Calculated properties

When AuOF (C2/c, no. 15) is calculated with r2SCAN+D4, the average volume per atom is 14 Å3/atom.